- orthorhombic Ti₂CoBeAl₂ (Cmcm), (101)-oriented surface: r2SCAN meta-GGA surface energy 2.01 J/m2
- Mn2AlO6 (Pbcn): r2SCAN meta-GGA volumetric mass density 4.81 g/cc, ΔE vs. competing phases 85 meV/atom, cohesive energy 5.19 eV atom⁻¹, electronic density of states at the Fermi level N(EF) 0.33 per eV per atom
- rhombohedral MgGe₄Se₅ (R-3m): r²SCAN+rVV10 cell volume per atom 21.8 Å3/atom
- Li8Zn2As2Se3 (R-3m), neutral Se vacancy, Se-rich: r²SCAN+rVV10 energy of formation 5.01 eV
- triclinic Ta₄₈Ge₁₅Sb (P1): r2SCAN meta-GGA cell volume per atom 17.4 Å3/atom
- hexagonal RbHf₂TaN₄ (P-6m2), (0001)-oriented surface: r²SCAN+rVV10 workfunction 2.36 eV
- triclinic Ni₃Si₄O₁₂ (P-1): r²SCAN+U volumetric mass density 3.58 g/cc, ΔE vs. competing phases 21 meV/atom
- hexagonal CsPmO₂ (P6₃/mmc): r2SCAN meta-GGA E_form -2.81 eV atom⁻¹
- BePdI4 (Ibam), Li on Be's site: derived from HSE06, and from the study of a defect (r²SCAN+rVV10, against HSE06's band edges, with one trapped carrier's self-interaction removed) ΔE between dopant acceptor level EA and nearest band edge 0.90 eV
- orthorhombic LiTiSiO₄ (Pnma): HSE06 hybrid DFT (remark: the magnetic order is undecided) maximum local magnetic moment 0.72 μB, magnetization 0.00 T, energy of the lowest non-ferromagnetic order relative to the ferromagnetic state 0.0 meV per magnetic atom
- monoclinic Ge₃O₅(OH)₂ (C2): r²SCAN+rVV10 B0 113 GPa
- tetragonal CuGeO₃ (P4₂/nmc): r²SCAN+U+rVV10 maximum local magnetic moment 0.73 μB, magnetization 0.00 T, energy of the lowest non-ferromagnetic order relative to the ferromagnetic state -13 meV per magnetic atom